Pb2BiTaO6 (space group Fm-3m)
functional: DFT (PBE)
volume: 15.9 Å³ per atom